Computed values

Mg₂BaO₃ (Immm, #71) by r2SCAN, Reuss's bound at 300 K → Reuss bulk modulus K_R at 300 K (r2SCAN) 110.0 GPa
orthorhombic calcium zirconium oxide (Pnma, #62) by r2SCAN, Reuss's bound at 300 K → Reuss bulk modulus K_R at 300 K (r2SCAN) 156.8 GPa; vs experimental value: bulk modulus = 154 GPa (GdFeO3-type perovskite, isothermal, from high-pressure compression)